[r2SCAN] cubic Ag2O (Pn-3m) (remark: elastically unstable): ρ_calc = 7.15 g/cm³; vs experimental value: density = 7.14 g/cm³ (cubic, 289.65 K)
[r2SCAN+U] Mn3Cr3Sb2O16 (Cm): ρ_calc = 5.13 g/cm³
[r2SCAN+rVV10] Sn4AsSe7 (Cm): ρ_calc = 5.84 g/cm³
[r2SCAN+U] Ag3Ni2O4 (P63/mmc): ρ_calc = 7.95 g/cm³
[r2SCAN] Sr2PdGa10 (I4/mmm): ρ_calc = 6.26 g/cm³
[r2SCAN] FeBON (P4/nmm): ρ_calc = 4.83 g/cm³
[r2SCAN] TiFeGa (P-62m): ρ_calc = 6.81 g/cm³
[r2SCAN] Ti2NbAuN (P4/mmm): ρ_calc = 9.19 g/cm³